crystal, symmetry, case, functional, remark, result, measured
W2B3, Imm2, -, DFT-HSE06, without LO-TO splitting, highest optical phonon frequency at Γ 836 cm⁻¹, -
WMoRh2, P4/mmm, -, DFT (LDA), -, density of states within about 0.2 eV of the Fermi energy 0.473 states/eV per atom; average Fermi velocity 7.271 10⁵ m/s, -
CsScSe2, R-3m, -, DFT-PBEsol, -, direction-averaged hole mass mh (harmonic mean) 0.372 m0; Hill shear modulus 25.86 GPa; E_VRH 64.50 GPa; elastic tensor component C11 74.17 GPa; elastic tensor component C12 21.62 GPa, -
Ta2WSiC4, P3m1, -, DFT-PBEsol, -, density of states within about 0.2 eV of the Fermi energy 0.487 states/eV per atom; Hill shear modulus 64.37 GPa; E_VRH 176.4 GPa; elastic tensor component C11 317.8 GPa; elastic tensor component C12 158.1 GPa; elastic tensor component C13 176.2 GPa, -
LaPtNiSi, R3m, -, DFT-PBEsol, -, "product of resistivity and electron mean free path, averaged over directions 12.72 10⁻¹⁶ Ω m²; in-plane ρλ product 9.998 10⁻¹⁶ Ω m²; out-of-plane (c-axis) ρλ product 27.93 10⁻¹⁶ Ω m²; Poisson's ratio (Voigt–Reuss–Hill average) 0.375; longitudinal wave speed cL in a polycrystal 4.083 km/s; transverse acoustic velocity vT in polycrystalline form 1.824 km/s", -
CuPt, P4/mmm, -, HSE12s, -, density of states within about 0.2 eV of the Fermi energy 0.385 states/eV per atom; average Fermi velocity 8.309 10⁵ m/s, -
CS14, R-3m, 4.5 GPa, HSE06+D3, -, lattice parameter a 10.05 Å; cell parameter along the c axis 10.80 Å; density 2.431 g/cm3; mean nearest-neighbour (NN) spacing 1.927 Å; shortest S–X distance (X in the first shell) 1.539 Å; longest S bond length in the first coordination shell 2.024 Å, "CS14 (rhombohedral, R-3m) at ambient pressure: a = 10.668, c = 11.551 Å (single crystal, X-ray diffraction)"
beta-BaZrF6, -, -, G0W0+BSE, -, binding energy of the lowest zero-momentum exciton 2.449 eV; first bright exciton energy EX 9.122 eV; refractive index at 589 nm including excitonic effects 1.544, -
LaAl3, Pm-3m, -, DFT-r2SCAN, -, "intraband plasma frequency ωp (isotropic average) 5.668 eV; product of resistivity and electron mean free path, averaged over directions 13.96 10⁻¹⁶ Ω m²", -
NiPdAg4, Pmmm, -, DFT-HSE06, -, lowest Γ-point phonon frequency excluding acoustic modes (imaginary reported as negative) 53.97 cm⁻¹, -
InGa3NSb3, Cm, -, DFT-r2SCAN, without LO-TO splitting, highest optical phonon frequency at Γ 635 cm⁻¹, -
FeTaO4, F222, -, AM05, -, magnetic moment 0.00 μB/atom, -
RbLiTe, P4/nmm, -, DFT-r2SCAN, -, mean κ_lat (T = 300 K) 2.041 W m-1 K-1; lattice thermal conductivity perpendicular to the c axis at 300 K 2.463 W m-1 K-1; phonon thermal conductivity along the c-axis at 300 K 1.199 W m-1 K-1; mean κ_lat of the monoisotopic crystal at T = 300 K 2.105 W m-1 K-1, -
Cs3KAg2Sb2, Pm, -, DFT-r2SCAN, doubtful, conduction-band effective mass 0.45 m0, -
LaYCo, Immm, -, DFT-PBEsol, -, lowest Γ-point phonon frequency excluding acoustic modes (imaginary reported as negative) 56.36 cm⁻¹, -
Al3BP4, R3m, -, r2SCAN+rVV10, -, cell volume per atom 18.3 Å^3/atom, -